Calculated properties

DFT (PBEsol) predicts that InGa3Al2P6 (R3) has a formation energy of -0.41 eV/atom.
DFT (PBE) gives ordered Sc0.6In0.4N (I4/mmm) (remark: doubtful: it includes the strain energy of another functional's geometry) a formation energy of -0.98 eV/atom.
SCAN predicts that SrPbZr2O6 (P4/mmm) has a formation energy of -3.17 eV/atom.
MACE-MPA-0 (machine-learned potential) predicts that TaSbSe5 (Pm) has a formation energy of -0.33 eV/atom.
PET-OMat-S (machine-learned potential) gives Pb7S4Se3 (R-3m) (R-3m ordering, 43% unlike pairs) a formation energy of -0.56 eV/atom.
revTPSS gives GeSb2Se2Te2 (R-3m) (remark: doubtful: it includes the strain energy of another functional's geometry) a formation energy of 0.00 eV/atom.
DFT (PBE) predicts that PbSc2B2O7 (R32) has a formation energy of -2.61 eV/atom.
vdW-DF predicts that ordered Ta0.5Nb0.5N (Pmma) (remark: doubtful: it includes the strain energy of another functional's geometry) has a formation energy of -1.26 eV/atom.
DFT (PBE) predicts that Tb3Fe2GeSi (Pbcm) has a formation energy of -0.49 eV/atom.
r²SCAN+rVV10 predicts that NiAl2 (P-3m1) (remark: doubtful: it includes the strain energy of another functional's geometry) has a formation energy of -0.31 eV/atom.
rSCAN gives HfTi3N4 (P4/mmm) (remark: doubtful: it includes the strain energy of another functional's geometry) a formation energy of -1.98 eV/atom.
When SiO2 (alpha quartz, P3121) is measured, the formation enthalpy is -910.7 kJ/mol (single crystal, 298.15 K). TPSS gives fluorite-type silicon dioxide (Fm-3m) (remark: doubtful: it includes the strain energy of another functional's geometry) a formation energy of -1.68 eV/atom.